First-principles data

At the r2SCAN+D4 level, orthorhombic CaCu₂In [No. 51] shows a density of states within about 0.4 eV of the Fermi energy of 0.367 states/eV per atom.
According to r²SCAN, the (010) surface of Ga2Al3As4Sb [Imm2] (8.2 Å film) has an electron affinity (EA) of 4.0 eV.